First-principles data

hybrid DFT (HSE06) run on corundum (aluminum(III) oxide), complex of Zn replacing Al and Zn replacing Al, charge 0, spin 1, about Ci symmetry, nucleus: Zn with 6 O at 1.91 to 2.16 Å, part of the defect, 1.98 Å from the atom with the most spin, mean of 2 alike (remark: HSE06, which gave the structure, may spread the hole too far; the isotropic part lacks core polarization) finished: zinc-67 hyperfine interaction along the principal axis of weakest coupling = -23.1 MHz, ⁶⁷Zn HFC tensor eigenvalue of intermediate magnitude = -29.6 MHz, ⁶⁷Zn principal hyperfine coupling constant (largest in magnitude) = -30.2 MHz